DFT results

Zn_Al near the a-Al2O3/a-InGaZn4O7 interface, distance to interface 2 = 1.9 Å, in a-Al2O3, O coordination number 5 | DFT (r2SCAN) (remark: one site in one model; shallow levels aren't counted) | thermodynamically stable charge state with E_F at the valence band maximum of amorphous InGaZn4O7 1 e | equilibrium charge state at E_F = E_C in a-InGaZn4O7 -1 e
N_O near the a-HfO2/a-InGaZn4O7 interface, distance to interface 2 = 0.8 Å, in a-InGaZn4O7, nearest neighbors 1 × Hf, 1 × In, 2 × Zn | hybrid DFT (HSE06) (remark: one site in one model; shallow levels aren't counted; includes a wider rearrangement of the stack; a more oxidized form may be more stable) | thermodynamically stable charge state with E_F at the valence band maximum of amorphous InGaZn4O7 5 e | equilibrium charge state at E_F = E_C in a-InGaZn4O7 -1 e